Computed values

- excess Ru atom in BPSG with B:P:Si = 3:2:14, lowest-energy site per supercell, averaged over supercells: r2SCAN+rVV10 on r2SCAN geometries (remark: not checked against measurements; the glass is a bond-switching model; inside a band) transition level above valence band (+3/+2) -0.79 eV
- 4H-carborundum [P6$_3$mc, hexagonal], F interstitial, most stable geometry for each charge state: r²SCAN (remark: not checked against measurements) transition level above valence band (+1/-1) 0.51 eV, pressure coefficient of the transition level's height above the valence band (+1/-1) -4 meV/GPa, pressure coefficient of the transition level's depth below the conduction band (+1/-1) 6 meV/GPa